Simulation summary

WMoSi₄ in Cmme, (1 1 0) face, d_slab = 3.9 Å by PBE → mean density of states in a window of roughly ±0.2 eV centred on EF 0.620 states/eV per atom
B1 scandium(III) nitride, (1 1 0) face, d_slab = 4.7 Å by RPBE → vacuum work function 3.10 eV
LiCoAs in P4/nmm, neutral Li-on-As antisite, periodic cell with 24 atoms by PBEsol → average outward displacement of the defect's nearest neighbors 0.046 Å, displacement d_max of the most displaced host atom 0.144 Å
B₂PN in P4̄m2 by r2SCAN → ΔEf -0.36 eV atom⁻¹
LaPt₅ in P6/mmm, Cu substituting for Pt (6-fold site), 10% Cu doping by PBE → mean density of states in a window of roughly ±0.4 eV centred on EF 0.674 states/eV per atom
SbFeO₃ in R3c, Pb substituting for Sb, 1 out of 6 by HSE06 (remark: doubtful) → cell spin magnetic moment 0.500 μ_B, max. atomic spin moment ms 4.112 μ_B
Pd2As in P31m, neutral As vacancy (site 2 of 2), 27-atom cell, As-rich by PBEsol → ΔEf 0.54 eV
TiTaAl₄ in Amm2 by PBE → mean density of states in a window of roughly ±0.4 eV centred on EF 0.428 states/eV per atom